InZn2Nb in #123 was studied in GGA-PBEsol (remark: without LO-TO splitting), where its highest zone-center phonon frequency equals 233 cm-1.
Within HSE06+D3(BJ), Ge3Cl8 in #219 (at 4 gigapascals) is found to have a volume of 23.9 Å³/atom.